DFT results

crystal	system	functional	remark	log10 k (s⁻¹) for barrier crossing from the adsorbed state, 800 °C	log10 k (s⁻¹) for barrier crossing from the adsorbed state, 1000 °C
Si(110) surface with all other surface sites capped by H	reaction Ge2H6(g) → GeH3* + GeH3* (dissociative adsorption) at two bonded surface atoms (bare Si and bare Si), 1.25 nm² cell	transition-state theory on HSE06-D3(BJ)//r²SCAN+rVV10 with a ωB97M-V cluster correction	r2SCAN+rVV10 missed its lab check on barriers	10.0	10.5